crystal, symmetry, method, resistivity at 300 K [μΩ cm]
Sr2CaAg, P4mm, r2SCAN meta-GGA, 18
Ti2VC2Si, P63mc, r2SCAN meta-GGA, 33